First-principles data

InGaP2 (P3m1), neutral In-on-P antisite (next to 3 Ga and 1 In), 36-atom cell by DFT (LDA) => calculated max. energy gap near E$_{F}$ 0.257 eV, calculated gap between the highest occupied and lowest unoccupied levels 0.000 eV; vs experiment: undoped InGaP2 (phase not stated): band gap = 1.8 eV